DFT results

Calculations on silver sesquioxide (Ag2O3) in Fdd2, orthorhombic ([001] axis strained uniaxially by -1%) with PBEsol yield a maximum first-shell Ag–neighbour separation r_max of 2.037 angstrom and a ⟨ε⊥⟩ of 0.291 %.
Calculations on epsilon-Ag3Sn in Pmmn, orthorhombic ([100] axis strained uniaxially by +1.5%) with PBE yield a maximum first-shell Ag–neighbour separation r_max of 3.057 angstrom and a ⟨ε⊥⟩ of -0.520 %.
With PBEsol, we obtain for MoAg in Cmmm, orthorhombic ((010) biaxial strain, ε = +2.4%) a maximum first-shell Ag–neighbour separation r_max of 2.987 angstrom and a lattice strain Δd/d0 of the (010) planes of -3.511 %.
Calculations on AgAuS in Cmcm, orthorhombic ((001) biaxial strain, ε = +0.75%) with PBEsol yield a maximum first-shell Ag–neighbour separation r_max of 2.415 angstrom.
Calculations on Ag3Cu3Sn2 in Pm (+2% uniaxial strain along [001]) with PBE yield a maximum first-shell Ag–neighbour separation r_max of 3.137 angstrom and a ⟨ε⊥⟩ of -0.727 %.
With PBE, we obtain for AgAu3Cu2Sn2 in Pm, monoclinic ((001) biaxial strain, ε = +3%) a maximum first-shell Ag–neighbour separation r_max of 3.035 angstrom and a lattice strain Δd/d0 of the (001) planes of -4.789 %.
With PBEsol, we obtain for AgP2 in P21/c (+1% biaxial strain in the (001) plane) a maximum first-shell Ag–neighbour separation r_max of 2.799 angstrom and a lattice strain Δd/d0 of the (001) planes of -1.158 %.
With PBEsol, we obtain for Na4AgAlSn2 in C2/m, monoclinic ([001] axis strained uniaxially by -1%) a maximum first-shell Ag–neighbour separation r_max of 2.762 angstrom and a ⟨ε⊥⟩ of 0.241 %.
Calculations on La2Ag3Cu3Al4 in Amm2, orthorhombic ([010] axis strained uniaxially by -0.8%) with r²SCAN yield a maximum first-shell Ag–neighbour separation r_max of 3.286 angstrom and a ⟨ε⊥⟩ of 0.243 %.
With r²SCAN, we obtain for HfZr5Au2Ag in Fmm2, orthorhombic ((001) biaxial strain, ε = +1.5%) a maximum first-shell Ag–neighbour separation r_max of 3.263 angstrom and a lattice strain Δd/d0 of the (001) planes of -2.031 %.
With PBEsol, we obtain for Ag7In5 in Imm2 (+2.4% uniaxial strain along [100]) a maximum first-shell Ag–neighbour separation r_max of 3.219 angstrom and a ⟨ε⊥⟩ of -0.706 %.
With r²SCAN, we obtain for AgCu4 in C2/m, monoclinic ((100) biaxial strain, ε = +1%) a maximum first-shell Ag–neighbour separation r_max of 2.707 angstrom and a lattice strain Δd/d0 of the (100) planes of -1.488 %.
Calculations on silver(I) sulfide (Ag2S) in Cmcm, orthorhombic ([100] axis strained uniaxially by -3%) with PBEsol yield a maximum first-shell Ag–neighbour separation r_max of 2.597 angstrom and a ⟨ε⊥⟩ of 3.106 %.
Calculations on copper silver sulfide (AgCuS) in P4/nmm, tetragonal (external pressure of 4 GPa) with PBEsol (remark: doubtful) yield a maximum first-shell Ag–neighbour separation r_max of 2.786 angstrom.
Calculations on Ag2Ni3Sn2 in Cm, monoclinic ((010) biaxial strain, ε = -3%) with PBEsol yield a maximum first-shell Ag–neighbour separation r_max of 3.201 angstrom and a lattice strain Δd/d0 of the (010) planes of 3.679 %.
With PBEsol, we obtain for Ag6SnSb in Pmm2, orthorhombic ((001) biaxial strain, ε = +1%) a maximum first-shell Ag–neighbour separation r_max of 3.061 angstrom and a lattice strain Δd/d0 of the (001) planes of -1.206 %.
With PBEsol, we obtain for AgInCuSn in Pm, monoclinic ([001] axis strained uniaxially by -3%) a maximum first-shell Ag–neighbour separation r_max of 3.279 angstrom and a ⟨ε⊥⟩ of 1.160 %.
Calculations on Ag2Se in P212121 (-1.5% biaxial strain in the (001) plane) with r²SCAN yield a maximum first-shell Ag–neighbour separation r_max of 3.677 angstrom and a lattice strain Δd/d0 of the (001) planes of 2.698 %.
Calculations on LiAg3O2 in Ibam, orthorhombic ((001) biaxial strain, ε = +2.25%) with PBEsol yield a maximum first-shell Ag–neighbour separation r_max of 2.125 angstrom and a lattice strain Δd/d0 of the (001) planes of -1.447 %.
Calculations on Ag5Ti2F13 in C2/m, monoclinic ((001) biaxial strain, ε = +0.5%) with PBEsol yield a maximum first-shell Ag–neighbour separation r_max of 2.691 angstrom and a lattice strain Δd/d0 of the (001) planes of -0.651 %.
Calculations on silver chromium dioxide (AgCrO2) in C2/m, monoclinic ((100) biaxial strain, ε = -2%) with PBEsol yield a maximum first-shell Ag–neighbour separation r_max of 2.080 angstrom and a lattice strain Δd/d0 of the (100) planes of 2.175 %.
With PBE, we obtain for AgCu4As3S4 in Pm, monoclinic ((001) biaxial strain, ε = +0.75%) a maximum first-shell Ag–neighbour separation r_max of 2.787 angstrom and a lattice strain Δd/d0 of the (001) planes of -0.766 %.
Calculations on Ag5CuSn2 in Pmm2, orthorhombic with PBE yield a maximum first-shell Ag–neighbour separation r_max of 3.112 angstrom.
Calculations on AlAg in C2/m, monoclinic ((100) biaxial strain, ε = +0.5%) with PBE yield a maximum first-shell Ag–neighbour separation r_max of 3.017 angstrom and a lattice strain Δd/d0 of the (100) planes of -0.788 %.